Simulation summary

Crystal & System & Theory & Remark & avg. ESP at layer 2 atoms minus avg. ESP at layer 1 atoms (bottom-up numbering) [mV] & Transferred electron density Δn from layer 1 (lower) to layer 2 (upper) [×10¹² cm⁻²] & avg. ESP at layer 3 atoms minus avg. ESP at layer 2 atoms (bottom-up numbering) [mV] & Transferred electron density Δn from layer 2 (lower) to layer 3 (upper) [×10¹² cm⁻²] \\
\hline
3-layer stack of α-In2Se3-type Ga2Se3 (fourfold side up) in AcBbA BaCcB CbAaC stacking & sites lettered from the bottom, anions in capitals & r2SCAN+rVV10 & not checked against measurements; rough, as the gap is nearly or fully closed & 699.8 & 14.17 & 736.0 & 13.77 \\